Calculated properties

According to r2SCAN, tungsten-site copper in cubic WO₃ (1-in-8 replacement) has a total spin magnetic moment of the cell of 5 μB and a largest on-site spin moment of 1.152 μB.
According to HSE06, the neutral vanadium vacancy in SnV₂O₆ [P3̄1m] (periodic cell with 27 atoms) has a total spin magnetic moment of the cell of 1 μB and a largest on-site spin moment of 0.547 μB.
At the optB88-vdW level, selenium-site phosphorus (site 2 of 2) in Ba₅SSe₄ [Immm] (1-in-20 replacement) shows a total spin magnetic moment of the cell of 1 μB and a largest on-site spin moment of 0.638 μB.
At the r²SCAN+D3(BJ)-ATM level, arsenic-site tin (site 4 of 8) in Ga₃In₅As₈ [Pm] (1-in-16 replacement) (remark: doubtful: the moment doesn't fit the electron count, so bands are partly filled on this k-mesh) shows a total spin magnetic moment of the cell of 0.630 μB and a largest on-site spin moment of 0.129 μB.
According to r2SCAN, niobium-site scandium in rhombohedral perovskite NbKO₃ (1-in-7 replacement) (remark: doubtful) has a total spin magnetic moment of the cell of 2 μB.
According to PBEsol+U, copper-site vanadium in chalcopyrite AlCuS₂ (1-in-10 replacement) has a total spin magnetic moment of the cell of 4 μB and a largest on-site spin moment of 2.994 μB.
According to B3LYP, a neutral Sb vacancy (site 3 of 3) in InGa5As3Sb3 [Pmm2] (24-atom cell) (remark: doubtful) has a total spin magnetic moment of the cell of 0.250 μB and a largest on-site spin moment of 0.068 μB.
At the PBEsol level, sulfur-site arsenic (next to 3 Cd and 1 Mg) in HgCd₃Mg₂S₆ [Cm] (1-in-18 replacement) shows a total spin magnetic moment of the cell of 1 μB and a largest on-site spin moment of 0.288 μB.
At the rVV10 level, indium-site tin (site 1 of 4) in In₄Se₃S [R3m] (1-in-16 replacement) (remark: doubtful: the moment doesn't fit the electron count, so bands are partly filled on this k-mesh) shows a total spin magnetic moment of the cell of 0.558 μB and a largest on-site spin moment of 0.066 μB.
At the r2SCAN level, indium-site erbium (4-fold site) in InTe [I4/mcm] (1-in-16 replacement) (remark: doubtful) shows a total spin magnetic moment of the cell of 2.808 μB and a largest on-site spin moment of 2.805 μB.
At the r2SCAN level, aluminum-site cobalt in AlN [F4̄3m] (6.25% Co doping) shows a total spin magnetic moment of the cell of 4 μB and a largest on-site spin moment of 2.719 μB.
According to r²SCAN+D3(BJ), zinc-site antimony in Bi₂ZnBa₂ [C2/c] (1-in-6 replacement) has a total spin magnetic moment of the cell of 1 μB and a largest on-site spin moment of 0.220 μB.